Simulation summary

## ZrSrPI (R3m)
HSE12s results
calculated bandgap energy: 0.00 eV

## ordered Mg0.5Hg0.5S (Pna2_1)
DFT-HSE06 results
calculated bandgap energy: 2.36 eV

## Pd4As (P-421c), (001) surface, 11.3 Å film
HSEsol results
calculated bandgap energy: 0.00 eV

## Ca3PbH2 (Cmcm)
DFT-PBEsol results
remark: doubtful: the gap is so narrow that the bands may be crossed or inverted
calculated bandgap energy: 0.03 eV